First-principles data

According to r2SCAN meta-GGA, InPt6Ni5 [P2/m] has a nearest neighbours (Ni–Pt) of 2.59 Å and a nearest neighbours (Pt–In) of 2.70 Å.

At the r2SCAN meta-GGA level, Cu2Zr2Si2AsP [P4mm] shows a nearest neighbours (Cu–P) of 2.39 Å, a nearest neighbours (Cu–As) of 2.51 Å, a nearest neighbours (Si–Si) of 2.56 Å, a nearest neighbours (Zr–P) of 2.73 Å and a nearest neighbours (Zr–As) of 2.75 Å.

At the r2SCAN+U level, CoMn2P3O12 [P-1] shows a nearest neighbours (P–O) of 1.49 Å, a nearest neighbours (Mn–O) of 1.84 Å and a nearest neighbours (Co–O) of 2.05 Å.

According to r2SCAN meta-GGA, Rh4VMg3 [P4/mmm] has a nearest neighbours (V–Rh) of 2.58 Å and a nearest neighbours (Mg–Rh) of 2.63 Å.

At the r2SCAN meta-GGA level, AlBa2LiO4 [P21/m] shows a nearest neighbours (Al–O) of 1.77 Å, a nearest neighbours (Li–O) of 1.83 Å and a nearest neighbours (Ba–O) of 2.70 Å.

At the r2SCAN meta-GGA level, CuHf6Te2 [P-62m] shows a nearest neighbours (Hf–Cu) of 2.61 Å and a nearest neighbours (Hf–Te) of 2.94 Å.

According to r2SCAN meta-GGA, CrB-type PdZr has a nearest neighbours (Zr–Pd) of 2.80 Å.

At the r2SCAN+U level, CuFe2(AsO4)2(OH)2 [P-1] shows a nearest neighbours (H–O) of 0.97 Å, a nearest neighbours (As–O) of 1.67 Å, a nearest neighbours (Fe–O) of 1.91 Å and a nearest neighbours (Cu–O) of 1.94 Å.

At the r2SCAN meta-GGA level, PuU3N4 [Cmmm] shows a nearest neighbours (U–N) of 2.40 Å and a nearest neighbours (Pu–N) of 2.51 Å.

At the r2SCAN meta-GGA level, CaAgTeF [P4/nmm] shows a nearest neighbours (Ca–F) of 2.40 Å and a nearest neighbours (Ag–Te) of 2.90 Å.

According to r2SCAN+rVV10, Cs2ClF [R-3m] has a nearest neighbours (Cs–F) of 3.03 Å and a nearest neighbours (Cs–Cl) of 3.40 Å.

At the r2SCAN meta-GGA level, Pd2Y6Si [P-62m] shows a nearest neighbours (Y–Pd) of 2.91 Å and a nearest neighbours (Y–Si) of 3.00 Å.

At the r2SCAN meta-GGA level, Mn6Ge5 [C2/m] shows a nearest neighbours (Mn–Mn) of 2.43 Å and a nearest neighbours (Mn–Ge) of 2.47 Å.

At the r2SCAN meta-GGA level, RuGe [Pnma] shows a nearest neighbours (Ru–Ge) of 2.50 Å.

According to r2SCAN meta-GGA, YbEr2S4 [Pnma] has a nearest neighbours (Er–S) of 2.68 Å and a nearest neighbours (Yb–S) of 2.82 Å.

At the r2SCAN meta-GGA level, Pd13La3B2 [P6/mmm] shows a nearest neighbours (Pd–B) of 2.17 Å, a nearest neighbours (Pd–Pd) of 2.72 Å and a nearest neighbours (La–Pd) of 3.11 Å.